Computed values

interstitial O at the (101) twin boundary in C54 TiSi2, 1.24 solute atoms per nm², with a the shortest axis and c the longest
functional: RPBE
remark: not checked against measurements
lowest segregation energy relative to the same kind of site in bulk TiSi2 (negative if bound): -0.39 eV